GaAl$_7$N$_8$ (Cm, #8), Ni substituting for Al, an ordered alloy, on the 2a site with 4 N neighbours at a mean 1.90 Å by DFT-HSE06 → nearest-neighbour Ni–N distance, charge state +1 1.88 angstrom, distance of the Ni atom from the lattice site, charge +1 0.03 angstrom, nearest-neighbour Ni–N distance, charge state 0 1.93 angstrom, distance of the Ni atom from the lattice site, charge 0 0.00 angstrom, nearest-neighbour Ni–N distance, charge state -1 2.01 angstrom, distance of the Ni atom from the lattice site, charge -1 0.04 angstrom
zinc-blende BN, Ni substituting for B by DFT-HSE06 → nearest-neighbour Ni–N distance, charge state -2 1.82 angstrom, distance of the Ni atom from the lattice site, charge -2 0.02 angstrom
YAl$_3$N$_4$ (Cm, #8), Ni substituting for Al, an ordered alloy, on the 2a site with 4 N neighbours at a mean 1.96 Å by DFT-r2SCAN → nearest-neighbour Ni–N distance, charge state +3 1.69 angstrom, distance of the Ni atom from the lattice site, charge +3 0.50 angstrom, nearest-neighbour Ni–N distance, charge state 0 1.93 angstrom, distance of the Ni atom from the lattice site, charge 0 0.02 angstrom, nearest-neighbour Ni–N distance, charge state -1 2.02 angstrom, distance of the Ni atom from the lattice site, charge -1 0.30 angstrom
Ta$_3$N$_5$ (Cmcm, #63), Ni interstitial defect by DD-RSH-CAM (remark: this charge state isn't settled) → nearest-neighbour Ni–N distance, charge state +2 2.18 angstrom
ScAl$_7$N$_8$ (Cm, #8), Ni substituting for Al, an ordered alloy, on the 2a site with 4 N neighbours at a mean 1.91 Å by DFT-r2SCAN → nearest-neighbour Ni–N distance, charge state -1 2.00 angstrom, distance of the Ni atom from the lattice site, charge -1 0.08 angstrom, nearest-neighbour Ni–N distance, charge state -2 2.07 angstrom, distance of the Ni atom from the lattice site, charge -2 0.16 angstrom, nearest-neighbour Ni–N distance, charge state -3 1.96 angstrom, distance of the Ni atom from the lattice site, charge -3 0.58 angstrom
InAl$_7$N$_8$ (Cm, #8), Ni substituting for In, an ordered alloy by DFT-HSE06 → nearest-neighbour Ni–N distance, charge state +1 1.88 angstrom, distance of the Ni atom from the lattice site, charge +1 0.01 angstrom, nearest-neighbour Ni–N distance, charge state 0 1.92 angstrom, distance of the Ni atom from the lattice site, charge 0 0.02 angstrom, nearest-neighbour Ni–N distance, charge state -1 2.00 angstrom, distance of the Ni atom from the lattice site, charge -1 0.03 angstrom